Calculated properties

PBEsol (partly with r2SCAN force constants) + T-matrix and Boltzmann transport run on alpha-alumina, Ta at the Al position (Ta_Al), neutral, 2 unpaired electrons, 1e20 defects/cm³ (remark: the same calculation in r2SCAN missed its lab check; leaves out scattering by the defect's spin or reorientation; sensitive to a small gap between the defect's levels) finished: mean phonon-defect scattering rate τ⁻¹ at 2 THz from the mass perturbation VM alone = 4.8 ns⁻¹, mean phonon-defect scattering rate τ⁻¹ at 3 THz from the mass perturbation VM alone = 83 ns⁻¹, mean phonon-defect scattering rate τ⁻¹ at 4 THz from the mass perturbation VM alone = 510 ns⁻¹, mean phonon-defect scattering rate τ⁻¹ at 6 THz from the mass perturbation VM alone = 77 ns⁻¹, mean phonon-defect scattering rate τ⁻¹ at 8 THz from the mass perturbation VM alone = 67 ns⁻¹, mean phonon-defect scattering rate τ⁻¹ at 12 THz from the mass perturbation VM alone = 39 ns⁻¹
HSE06 (partly with r2SCAN force constants) + T-matrix and Boltzmann transport run on wurtzite beryllium oxide (space group P63mc), As at the O position (As_O), neutral, 1 unpaired electron, 1e20 defects/cm³ (remark: the same calculation in r2SCAN missed its lab check; leaves out scattering by the defect's spin or reorientation; from a small supercell, whose images affect the defect strongly) finished: mean phonon-defect scattering rate τ⁻¹ at 3 THz from the mass perturbation VM alone = 3.1 ns⁻¹, mean phonon-defect scattering rate τ⁻¹ at 4 THz from the mass perturbation VM alone = 15 ns⁻¹, mean phonon-defect scattering rate τ⁻¹ at 6 THz from the mass perturbation VM alone = 270 ns⁻¹, mean phonon-defect scattering rate τ⁻¹ at 8 THz from the mass perturbation VM alone = 160 ns⁻¹, mean phonon-defect scattering rate τ⁻¹ at 12 THz from the mass perturbation VM alone = 54 ns⁻¹, mean phonon-defect scattering rate τ⁻¹ at 16 THz from the mass perturbation VM alone = 75 ns⁻¹
HSE06 (partly with r2SCAN force constants) + T-matrix and Boltzmann transport run on beta-gallium oxide, Be at the Ga position (Be_Ga), tetrahedral Ga site, charge +1, no free-carrier scattering, 1e20 defects/cm³ (remark: the same calculation in r2SCAN missed its lab check on dopants that give free carriers; the longest shear waves are probably too slow) finished: mean phonon-defect scattering rate τ⁻¹ at 1 THz from the mass perturbation VM alone = 0.056 ns⁻¹
HSE06 (partly with r2SCAN force constants) + T-matrix and Boltzmann transport run on tetragonal rutile tin dioxide, P at the O position (P_O), charge +3, P relaxed off the site, like an interstitial beside a vacancy, no free-carrier scattering, 1e20 defects/cm³ (remark: the same calculation in r2SCAN missed its lab check on dopants that give free carriers) finished: mean phonon-defect scattering rate τ⁻¹ at 1.5 THz from the mass perturbation VM alone = 0.011 ns⁻¹, mean phonon-defect scattering rate τ⁻¹ at 2 THz from the mass perturbation VM alone = 0.035 ns⁻¹, mean phonon-defect scattering rate τ⁻¹ at 3 THz from the mass perturbation VM alone = 0.16 ns⁻¹, mean phonon-defect scattering rate τ⁻¹ at 4 THz from the mass perturbation VM alone = 0.99 ns⁻¹, mean phonon-defect scattering rate τ⁻¹ at 6 THz from the mass perturbation VM alone = 21 ns⁻¹, mean phonon-defect scattering rate τ⁻¹ at 8 THz from the mass perturbation VM alone = 10 ns⁻¹
PBEsol (partly with r2SCAN force constants) + T-matrix and Boltzmann transport run on MgO (space group Fm-3m), Pd on Mg's site, neutral, 2 unpaired electrons, 1e20 defects/cm³ (remark: the same calculation in r2SCAN missed its lab check; leaves out scattering by the defect's spin or reorientation) finished: mean phonon-defect scattering rate τ⁻¹ at 2 THz from the mass perturbation VM alone = 1.8 ns⁻¹, mean phonon-defect scattering rate τ⁻¹ at 3 THz from the mass perturbation VM alone = 20 ns⁻¹, mean phonon-defect scattering rate τ⁻¹ at 4 THz from the mass perturbation VM alone = 260 ns⁻¹, mean phonon-defect scattering rate τ⁻¹ at 6 THz from the mass perturbation VM alone = 74 ns⁻¹, mean phonon-defect scattering rate τ⁻¹ at 8 THz from the mass perturbation VM alone = 27 ns⁻¹, mean phonon-defect scattering rate τ⁻¹ at 12 THz from the mass perturbation VM alone = 19 ns⁻¹
r2SCAN + T-matrix and Boltzmann transport run on wurtzite ZnO (space group P63mc), K on Zn's site, charge -1, no free-carrier scattering, 1e20 defects/cm³ (remark: this method missed its lab check on dopants that give free carriers) finished: mean phonon-defect scattering rate τ⁻¹ at 1.5 THz from the mass perturbation VM alone = 0.14 ns⁻¹, mean phonon-defect scattering rate τ⁻¹ at 2 THz from the mass perturbation VM alone = 0.46 ns⁻¹, mean phonon-defect scattering rate τ⁻¹ at 3 THz from the mass perturbation VM alone = 5.2 ns⁻¹, mean phonon-defect scattering rate τ⁻¹ at 4 THz from the mass perturbation VM alone = 13 ns⁻¹